DFT results

At the DFT-PBEsol level, YCd2Si2 (space group P-3m1) shows an a-axis length of 4.311 Å, a lattice parameter c of 6.717 Å, a density of 5.681 g cm⁻³, an average nearest-neighbor distance ⟨dNN⟩ of 2.682 Å and a Cd–neighbour distance averaged over the 7 closest atoms of 2.885 Å.
According to DFT-PBEsol, Y substituting for Hf in HfSnO4 (space group Cmmm) (under -0.8% of biaxial strain in the (010) plane ({110} on the underlying tetragonal axes), 1 in 4) has an a-axis length of 6.720 Å, a b lattice parameter of 6.962 Å, a lattice parameter c of 3.169 Å, a doped-site bond distance d_avg, averaged over the 6 nearest neighbours of 2.187 Å and a volumetric strain based on volume per atom of 1.525 %.
At the DFT (r2SCAN) level, Ga-site Sn (Sn_Ga) (site 2 of 4) in AlGaN2 (space group R3m, No. 160) (doped with 25% tin) shows an a-axis length of 3.158 Å, a lattice parameter c of 63.42 Å, a doped-site bond distance d_avg, averaged over the 4 nearest neighbours of 2.171 Å and a volumetric strain based on volume per atom of 4.701 %.
According to rev-vdW-DF2, MoWSeTe3 (space group P3m1, No. 156) has an a-axis length of 3.474 Å and a lattice parameter c of 13.84 Å.
According to DFT-PBE, Nb2LiNaO6 (space group R3, No. 146) has an a-axis length of 5.326 Å and a lattice parameter c of 15.12 Å.
At the DFT-PBE level, Al3YN4 (space group P3m1, No. 156) shows an a-axis length of 3.272 Å and a lattice parameter c of 10.67 Å.
At the DFT (r2SCAN) level, O-site N (N_O) (site 3 of 3) in HfSrO3 (space group Cmcm, No. 63) (doped with 8.33% nitrogen) shows an a-axis length of 8.080 Å, a b lattice parameter of 8.301 Å, a lattice parameter c of 8.190 Å, a doped-site bond distance d_avg, averaged over the 2 nearest neighbours of 2.156 Å and a volumetric strain based on volume per atom of 1.053 %.
According to DFT (r2SCAN), P-site Se (Se_P) (site 5 of 5) in AlGaIn3P5 (space group Imm2, No. 44) (doped with 10% selenium) has an a-axis length of 4.052 Å, a b lattice parameter of 4.082 Å, a lattice parameter c of 28.93 Å, a doped-site bond distance d_avg, averaged over the 4 nearest neighbours of 2.647 Å and a volumetric strain based on volume per atom of 2.060 %.
According to rev-vdW-DF2, MoWTe4 (space group P-3m1, No. 164) has an a-axis length of 3.535 Å and a lattice parameter c of 28.17 Å.
According to DFT-PBE, SnZnO3 (space group P2/c, No. 13) has an a-axis length of 7.973 Å, a b lattice parameter of 5.298 Å, a lattice parameter c of 5.537 Å and an interaxial angle β in the conventional cell of 91.02 deg.
At the DFT-PBEsol level, C-site B (B_C) (next to 6 W) in W3TiC2N2 (space group P3m1, No. 156) (1/8 substitution) shows an a-axis length of 2.888 Å, a lattice parameter c of 11.24 Å, a doped-site bond distance d_avg, averaged over the 6 nearest neighbours of 2.194 Å and a volumetric strain based on volume per atom of 0.402 %.
At the r2SCAN+D3(BJ) level, Hf8S11ClSe4 (space group P3m1) shows an a-axis length of 7.297 Å and a lattice parameter c of 11.97 Å.
According to DFT-PBEsol, Ga-site Ge (Ge_Ga) in Ga2InP3 (space group I-4m2, No. 119) (1/10 substitution) has an a-axis length of 3.957 Å, a lattice parameter c of 16.82 Å, a doped-site bond distance d_avg, averaged over the 4 nearest neighbours of 2.411 Å and a volumetric strain based on volume per atom of 0.856 %.
According to DFT (r2SCAN), N-site C (C_N) (next to 1 Al and 3 In) in AlInN2 (space group P3m1, No. 156) (doped with 12.5% carbon) has an a-axis length of 3.304 Å, a lattice parameter c of 5.542 Å, a doped-site bond distance d_avg, averaged over the 4 nearest neighbours of 2.077 Å and a volumetric strain based on volume per atom of 1.171 %.
According to DFT (r2SCAN), Ti-site vanadium in TiZrO4 (space group C2/m, No. 12) (1/6 substitution) has an a-axis length of 12.74 Å, a b lattice parameter of 3.869 Å, a lattice parameter c of 6.777 Å, a doped-site bond distance d_avg, averaged over the 5 nearest neighbours of 1.922 Å and a volumetric strain based on volume per atom of -0.283 %.
At the DFT (r2SCAN) level, Sn-site Ge (Ge_Sn) in Sn4Cu3O12 (space group Im-3, No. 204) (doped with 12.5% germanium) shows an a-axis length of 7.545 Å, a doped-site bond distance d_avg, averaged over the 6 nearest neighbours of 1.931 Å and a volumetric strain based on volume per atom of -2.136 %.